DFT results

## Ta-Nb-V-W compound TaNbVW, slab cut parallel to the (110) plane, about 11 Å thick, with molybdenum in place of the outermost niobium
DFT-PBEsol results
mean distance to the closest neighbouring atom: 2.644 Å
out-of-plane distance between the outermost atoms: 8.907 Å
substituent–host NN distance in the slab: 2.540 Å

## Nb4Pd8TlInGa2 in Fmmm
DFT-HSE06 results
electronic density of states near the Fermi level (within about 0.4 eV): 0.527 states/eV per atom

## V4CrIr5 in P4/mmm, (101) surface, 10.7 Å film
DFT-HSE06 results
electronic density of states near the Fermi level (within about 0.2 eV): 0.580 states/eV per atom

## InSiTe3 in No. 162
CAM-B3LYP results
calculated widest DOS gap near the Fermi level EF: 3.582 eV
calculated electronic gap between occupied and empty levels: 3.582 eV

## Nb5Ir4Pd in P4/mmm
r2SCAN-L results
remark: doubtful: it includes the strain energy of another functional's geometry
formation energy per atom: -0.50 eV per atom

## Ga2Te5 in I4/m, Ta substituting for Te (3-fold site), 1 in 20
DFT-r2SCAN results
cell spin magnetic moment: 0.999 μ_B
maximum atom-resolved spin moment: 0.518 μ_B

## In3GaSe2S2 in No. 6, P atom occupying a S lattice site (P_S) (site 1 of 4), 1/8 substitution
DFT (LDA) results
remark: doubtful: it includes the strain energy of another functional's geometry
ΔE_sub: 1.78 eV

## W-Co-Rh compound WCoRh7 in No. 42
DFT-HSE06 results
magnetic moment per atom: 0.14 μB/atom

## V-W compound V3W5 in No. 123, (1 1 0) facet, t_film = 6.5 Å
DFT-PBEsol results
electronic density of states near the Fermi level (within about 0.2 eV): 1.139 states/eV per atom

## Sr-Cu compound SrCu3 in No. 166, (11-20) facet, t_film = 6.2 Å
rev-vdW-DF2 results
electron work function: 3.68 eV

## rhodium nickel telluride RhNi2Te6 in No. 162, (11-20) facet, t_film = 10.1 Å
DFT-PBEsol results
electron work function: 4.72 eV

## Ga4Al2N3P3 in No. 3, Sn atom occupying a P lattice site (Sn_P) (next to 4 Ga), 1/6 substitution
DFT-r2SCAN results
ΔE_sub: 3.25 eV

## barium bismuth iodide Ba4BiI5 in No. 71, neutral I monovacancy (V_I) (6-fold site), supercell size: 30 atoms
WC results
remark: doubtful
cell spin magnetic moment: 0.000 μ_B
maximum atom-resolved spin moment: 0.000 μ_B

## Ga4BP4Sb, slab cut parallel to the (11-20) plane, thickness ≈ 8 Å, indices referred to the ordered cell
HISS results
remark: doubtful: this k-mesh is coarse for a metal
ionization potential: 5.29 eV

## Ru-Ta-Mo-Ni compound Ru6TaMo5Ni4 in No. 42
DFT-PBEsol results
formation energy per atom: 0.03 eV per atom

## HgTlF6 in P-1, sheet, 1 layer
rev-vdW-DF2 results
electron work function: 8.97 eV

## hafnium iridium silicide Hf2IrSi2 in No. 71, (1 0 0) facet, t_film = 3.8 Å
DFT-r2SCAN results
electron work function: 4.36 eV

## strontium manganese oxide Sr3Mn2O7 in No. 139, neutral Mn monovacancy (V_Mn), relative to the pure elements, supercell of 48 atoms
DFT-HSE06 results
remark: not the ground state; doubtful: it includes the strain energy of another functional's geometry
energy of formation: 10.75 eV

## BaTa2Se5S in No. 8
PET-MAD-S 1.6 (machine-learned potential) results
highest Gamma-point phonon wavenumber of the calculated cell: 300.8 1/cm

## YScCSe in P63mc, neutral Y interstitial, 32-atom cell, from the pure elements
DFT-PBEsol results
energy of formation: 4.67 eV

## Cs3Ca3SeI8 in P1, middle pair
DFT-HSE06 results
shortest Se···Se pair distance d_min: 2.405 Å

## Fe-Rh-Cu compound FeRhCu2 in No. 119, (1 0 0) facet, t_film = 7.3 Å
DFT-r2SCAN results
calculated electronic band gap: 0.00 eV

## hafnium titanium carbide HfTi4C5 in No. 87, (1 0 0) facet, t_film = 10.3 Å
DFT-HSE06 results
calculated electronic band gap: 0.00 eV

## Mg5PdAg4 in P4/mmm
DFT-HSE06 results
electronic density of states near the Fermi level (within about 0.2 eV): 0.274 states/eV per atom